* Si(110) slab with H atoms on the remaining surface sites, band of the bend of SiH bonded to Ge and two Si (2 modes per cell) at the reacting site after the step GeH3* → GeH* + H2(g) (at two bonded surface atoms (Ge-GeH3 and Ge-H)), computational cell 1.3 nm² in area: rev-vdW-DF2 (remark: the product may have lower forms) ω$_{harm}$ (intensity-weighted mean) 610 cm-1
* a-SiO$_{2}$ surface at a coverage of 4.1 OH/nm², band of the umbrella of CH3 bonded to N (2 modes per cell) at the reacting site after the step O-H* + SiMe3(NMe2) → O-SiMe2(NMe2)* + CH4, computational cell 1.5 nm² in area: rev-vdW-DF2 (remark: such values missed their lab check in r2SCAN+rVV10; one small patch, and a learned potential made the glass; the product may have lower forms) ω$_{harm}$ (intensity-weighted mean) 1409 cm-1
* β-Si$_{3}$N$_{4}$(0001) functionalized with NH$_{2}$ at 6.0/nm² and NH at 6.0/nm², band of the N-H stretch of weakly hydrogen-bonded NH bonded to two Si (one mode per cell) at the reacting site after the step N-H* + SiH3(NiPr2) → N-SiH3* + HNiPr2, computational cell 1.5 nm² in area: PBEsol (remark: such values missed their lab check in r2SCAN+rVV10; the product may have lower forms) harmonic vibrational wavenumber ν̃ 3271 cm-1
* HfO$_{2}$($\bar{1}$11) (monoclinic, hydroxylated, terminal OH 2.3/nm², bridging OH 2.3/nm²), band of the antisymmetric C-H stretch of CH3 bonded to N (the lower in wavenumber of 2 such; one mode per cell) at the reacting site after the step O-H* + SiMe2(NMe2)2 → O-SiMe2(NMe2)* + HNMe2, computational cell 1.3 nm² in area: rev-vdW-DF2 (remark: such values missed their lab check in r2SCAN+rVV10; the product may have lower forms) harmonic vibrational wavenumber ν̃ 2965 cm-1